According to ωB97X-D3(BJ), gaseous AgO⁺ (triplet, cation of: silver monoxide) has a zero-point energy EZP of 0.012 eV and a vibrational wavenumber in the harmonic approximation of 187 cm-1.
According to ωB97X-D3(BJ), gaseous IrCp(CO)(PF3) (name: carbonyl(cyclopentadienyl)(trifluorophosphine)iridium) has a zero-point energy EZP of 2.863 eV.
According to ωB97X-D3(BJ), gaseous HfCp2Me⁻ (singlet, anion of: bis(cyclopentadienyl)(methyl)hafnium) (remark: more diffuse functions might bind the anion more) has a zero-point energy EZP of 5.435 eV.
At the ωB97X-D3(BJ) level, gaseous CFBr3⁻ (doublet, anion of: tribromofluoromethane) shows a zero-point energy EZP of 0.205 eV, a lowest harmonic vibrational frequency of 45 cm-1 and an ω_max (harmonic) of 1072 cm-1.
At the ωB97X-D3(BJ) level, gaseous Sb(OEt)3⁻ (doublet, anion of: triethoxoantimony) shows a zero-point energy EZP of 5.668 eV.
At the ωB97X-D3(BJ) level, gaseous MoF5(NH2)⁺ (doublet, cation of: amidopentafluoromolybdenum) shows a zero-point energy EZP of 1.012 eV.
According to ωB97X-D3(BJ), gaseous GeH2(C2H4)⁻ (doublet, rearranged, anion of: (ethylene)dihydridogermanium) has a zero-point energy EZP of 1.744 eV.
According to ωB97X-D3(BJ), gaseous Si(OH)(OtBu)⁺ (doublet, cation of: (tert-butoxo)(hydroxo)silicon) has a zero-point energy EZP of 3.831 eV.
At the ωB97X-D3(BJ) level, gaseous WOF4(OMe2)⁺ (doublet, in loosely held pieces, cation of: (dimethyl ether)tetrafluorooxotungsten) shows a zero-point energy EZP of 2.465 eV.
According to ωB97X-D3(BJ), gaseous TiCl4(SMe2)⁻ (doublet, anion of: tetrachloro(dimethyl sulfide)titanium) has a zero-point energy EZP of 2.264 eV.
At the ωB97X-D3(BJ) level, gaseous SiF2I2⁻ (doublet, anion of: difluorodiiodosilane) shows a zero-point energy EZP of 0.185 eV, a lowest harmonic vibrational frequency of 68 cm-1 and an ω_max (harmonic) of 844 cm-1.
At the ωB97X-D3(BJ) level, gaseous MgCl(OtBu)⁻ (doublet, anion of: (tert-butoxo)chloromagnesium) shows a zero-point energy EZP of 3.434 eV.
At the ωB97X-D3(BJ) level, gaseous Zn(OSiMe3)2 (name: bis(trimethylsiloxo)zinc) shows a zero-point energy EZP of 6.306 eV.
At the ωB97X-D3(BJ) level, gaseous SiCl2(OH)2⁻ (doublet, anion of: dichlorodihydroxysilane) shows a zero-point energy EZP of 0.863 eV, a lowest harmonic vibrational frequency of 104 cm-1 and an ω_max (harmonic) of 3864 cm-1.
At the ωB97X-D3(BJ) level, gaseous Co(CO)(NO)(CNMe)⁻ (doublet, anion of: carbonyl(methyl isocyanide)(nitrosyl)cobalt) shows a zero-point energy EZP of 1.673 eV.
According to ωB97X-D3(BJ), gaseous OCH2CF3 (name: 2,2,2-trifluoroethoxyl radical) has a zero-point energy EZP of 1.183 eV, a lowest harmonic vibrational frequency of 103 cm-1 and an ω_max (harmonic) of 3038 cm-1.
At the ωB97X-D3(BJ) level, gaseous WCl4(NH2)⁻ (triplet, anion of: amidotetrachlorotungsten) shows a zero-point energy EZP of 0.848 eV, a lowest harmonic vibrational frequency of 80 cm-1 and an ω_max (harmonic) of 3675 cm-1.
At the ωB97X-D3(BJ) level, gaseous ZrI4⁺ (doublet, cation of: zirconium tetraiodide) shows a zero-point energy EZP of 0.078 eV, a lowest harmonic vibrational frequency of 33 cm-1 and an ω_max (harmonic) of 322 cm-1.
At the ωB97X-D3(BJ) level, gaseous MoCl2Br⁻ (quintet, anion of: bromodichloromolybdenum) shows a zero-point energy EZP of 0.066 eV.
At the ωB97X-D3(BJ) level, gaseous NiCl2⁺ (doublet, cation of: nickel dichloride) (remark: a ground state's spin is unsure) shows a zero-point energy EZP of 0.059 eV.
At the ωB97X-D3(BJ) level, gaseous Hf(NEt2)3 (name: tris(diethylamido)hafnium) shows a zero-point energy EZP of 11.356 eV.
At the ωB97X-D3(BJ) level, gaseous Ir(CO)(PMe3) (name: carbonyl(trimethylphosphine)iridium) shows a zero-point energy EZP of 3.359 eV.
According to ωB97X-D3(BJ), gaseous SiH2(NMe2) (name: (dimethylamido)dihydridosilicon) has a zero-point energy EZP of 2.683 eV.
According to ωB97X-D3(BJ), gaseous Co(CO)2(NO)(NCMe) (name: (acetonitrile)dicarbonyl(nitrosyl)cobalt) has a zero-point energy EZP of 1.919 eV.
At the ωB97X-D3(BJ) level, gaseous Mo(CO)2(PMe3) (name: dicarbonyl(trimethylphosphine)molybdenum) shows a zero-point energy EZP of 3.608 eV.
At the ωB97X-D3(BJ) level, gaseous Si(iPr)Cl2⁻ (singlet, anion of: dichloro(isopropyl)silicon) shows a zero-point energy EZP of 2.622 eV.
According to ωB97X-D3(BJ), gaseous CF3C≡CH⁺ (doublet, cation of: 3,3,3-trifluoropropyne) has a zero-point energy EZP of 0.883 eV, a lowest harmonic vibrational frequency of 141 cm-1 and an ω_max (harmonic) of 3320 cm-1.
At the ωB97X-D3(BJ) level, gaseous ZnMe2(NMe3)⁺ (doublet, cation of: dimethyl(trimethylamine)zinc) shows a zero-point energy EZP of 5.263 eV.
According to ωB97X-D3(BJ), gaseous CF3COMe⁻ (doublet, anion of: 1,1,1-trifluoroacetone) has a zero-point energy EZP of 1.589 eV.
At the ωB97X-D3(BJ) level, gaseous BMe2(NCO)⁻ (doublet, anion of: (isocyanato)dimethylborane) (remark: the ion is at best metastable) shows a zero-point energy EZP of 2.404 eV.
According to ωB97X-D3(BJ), gaseous AlMe(OH) (name: hydroxo(methyl)aluminium) has a zero-point energy EZP of 1.322 eV, a lowest harmonic vibrational frequency of 40 cm-1 and an ω_max (harmonic) of 3959 cm-1.
According to ωB97X-D3(BJ), gaseous Mo(NtBu)2Br2⁺ (doublet, cation of: dibromobis(tert-butylimido)molybdenum) has a zero-point energy EZP of 6.948 eV.